dimerized Si0.5Ge0.5(100)-(2×1) with all dimer atoms singly capped by fluorine, etch step (*Ge)(*Si)(*SiF)GeF + HF(g) → (*Ge)(*Si)GeF2 + *SiHF (HF breaking the Ge-Si dimer bond), at the Ge that starts bonded to F at 1.75, Si at 2.40, Si at 2.47 and Ge at 2.44 Å, whose 2.47 Å bond breaks, 1.22 nm² cell
functional: HSE06-D3(BJ)//r2SCAN+rVV10
remark: not checked against measurements; one random arrangement of the alloy
adsorption energy of the pre-reaction complex (negative if exothermic): -0.47 eV
reaction energy from separated reactants to product: -0.63 eV

bare AlN(10-10), reaction SiH3(NiPr2) → SiH3* + NiPr2* (dissociative adsorption), 0.93 nm² cell
functional: rev-vdW-DF2//r2SCAN+rVV10
remark: not checked against measurements
precursor-state adsorption energy before reaction (negative = bound): -1.43 eV
reaction energy relative to the separated reactants: -2.00 eV
product energy referenced to the separated reactants, at the energetically preferred site found: -2.79 eV

(0001) surface of β-Si3N4 covered with NH2 (6.0 nm⁻²) and NH (6.0 nm⁻²), reaction N-H* + B(OMe)3 → N-B(OMe)2* + MeOH (first ligand exchange), 1.50 nm² cell
functional: RPBE//r2SCAN+rVV10
remark: not checked against measurements
energy of adsorption of the unreacted species (exothermic taken as negative): 0.27 eV
overall reaction energy ΔE (isolated reactants → isolated products): 0.48 eV
E(adsorbed products before desorption) − E(separated reactants): 0.75 eV
desorption energy of the gas-phase product: -0.26 eV

Cl-terminated Ge(100)-(2×1), one Cl per dimer atom, etch step (*Ge)2(*GeCl)GeCl + Cl2(g) → (*Ge)(*GeCl)GeCl2 + *GeCl (Cl2 breaking the Ge-Ge back bond), 1.28 nm² cell
functional: HSE06-D3(BJ)//r2SCAN+rVV10 with a ωB97M-V cluster correction
remark: not checked against measurements
adsorption energy of the unreacted molecule (negative = exothermic): -0.17 eV
reaction energy from the separated reactants to the product: -1.49 eV

α-cristobalite SiO2(101) with 4.9 Cl per nm², etch step (*O)3SiCl + H2O(g) → (*O)2SiCl(OH) + *OH (H2O breaking the Si-O back bond), 1.63 nm² cell
functional: r2SCAN+rVV10
remark: not checked against measurements
adsorption energy of the pre-reaction complex (negative if exothermic): -0.29 eV
reaction energy from separated reactants to product: -0.14 eV

Si(100)-(2×1), with one H on each dimer atom, reaction Si-H* + InMe2(dmp) → Si-InMe(dmp)* + CH4 (ligand exchange on a hydrogen-ended surface; dmp = 3-dimethylaminopropyl), 1.18 nm² cell
functional: HSE06-D3(BJ)//r2SCAN+rVV10
remark: not checked against measurements
energy of adsorption of the unreacted species (exothermic taken as negative): -0.68 eV
overall reaction energy ΔE (isolated reactants → isolated products): -1.61 eV
reaction energy from separated reactants to separated products at the most favorable site found: -1.68 eV
E(adsorbed products before desorption) − E(separated reactants): -1.50 eV

Ge(001)-(2×1):H surface, apart from the reacting sites, reaction Ge2H6(g) → GeH3* + GeH3* (dissociative adsorption; GeH3 goes to the Ge atom and GeH3 to the Ga atom) at the two atoms of one dimer (bare Ge and bare Ga), 2.56 nm² cell
functional: r2SCAN+rVV10
remark: not checked against measurements
precursor-state adsorption energy before reaction (negative = bound): -0.55 eV
reaction energy relative to the separated reactants: -1.20 eV

diamond(111) with every top-layer C capped by a single H, etch step (*C)2CH2 + H(g) → (*C)CH3 + *C• (H• breaking the C-C back bond; once the site has reacted with 1 H2), 0.88 nm² cell
functional: HSE06-D3(BJ)//r2SCAN+rVV10
remark: not checked against measurements
adsorption energy of the unreacted molecule (negative = exothermic): 0.01 eV

β-ZrF4 (-111) surface, ligand transfer F* + In(CH3)3 → CH3* + InF(CH3)2, which hands CH3 to a top Zr atom (originally bonded to 6 F), 1.80 nm² cell
functional: rev-vdW-DF2//r2SCAN+rVV10
remark: not checked against measurements; a ligand has nearly transferred in the adsorbed state
adsorption energy of the unreacted molecule (negative = exothermic): -0.65 eV

adsorbate-free amorphous InGaZnO4, etch step *GaF + HF(g) → *GaF-F + H (on 1 O), where F is shared with In (HF splitting its H-F bond; once the site has reacted with 1 HF), at a site with one Ga that starts bonded to O at 1.87, O at 1.89, O at 1.90, O at 1.94 and F at 2.20 Å, 1.16 nm² cell
functional: rev-vdW-DF2//r2SCAN+rVV10
remark: not checked against measurements; one patch of a glass that a learned potential made; the reference surface relaxed to a lower form
adsorption energy of the pre-reaction complex (negative if exothermic): -0.60 eV

bare InP(110) slab, etch step *In + *PH2 + HF(g) → *In-F + PH3(g) (HF turning PH2 into PH3; once the site has reacted with 2 HF), 1.47 nm² cell
functional: r2SCAN+rVV10
remark: not checked against measurements
adsorption energy of the pre-reaction complex (negative if exothermic): -0.67 eV
overall reaction energy (isolated reactants to isolated products): 0.42 eV
ΔE_rxn from isolated reactants to adsorbed products (before desorption): -0.81 eV

clean (110) surface of IrO2, etch step SF6(g) → 3 F (each on 1 Ir) + SF3 (on 1 O) (SF6 breaking its S-F bond), 1.20 nm² cell
functional: rev-vdW-DF2//r2SCAN+rVV10
remark: not checked against measurements
adsorption energy of the unreacted molecule (negative = exothermic): -0.39 eV